{"formula": "O vacancy with added F near the interface of orthorhombic Hf0.5Zr0.5O2(100) on amorphous SiO2", "case": "in the amorphous SiO2, 5.7 Å away from interface 1", "xc": "DFT-r2SCAN", "remark": "one site in one model; includes a wider rearrangement of the stack; not checked against measurements", "binding energy (positive if bound) relative to interstitial F 5.9 Å into the amorphous SiO2 (Fermi level at the VBM of orthorhombic Hf0.5Zr0.5O2) [eV]": 2.86, "binding energy (positive if bound) relative to interstitial F 5.9 Å into the amorphous SiO2 (Fermi level at mid-gap of orthorhombic Hf0.5Zr0.5O2) [eV]": 2.86}